Calculated properties

1. CuAu3Mg4 (R-3m): DFT (PBEsol) elastic stiffness coefficient c33 164.9 GPa, elastic stiffness coefficient c44 28.32 GPa, Poisson's ratio (Voigt–Reuss–Hill average) 0.340, longitudinal sound velocity vl (polycrystalline) 3.748 km s⁻¹, polycrystalline transverse sound velocity 1.847 km s⁻¹, elastic Debye temperature θD 241.2 K
2. Cu2Cs2SSe(0 1 0) slab (Amm2), 10.7-Å-thick slab: hybrid DFT (HSE06) average distance from each atom to its closest neighbor 2.586 Å, film thickness (nucleus to nucleus) 8.747 Å, shortest interatomic distance d_min 2.154 Å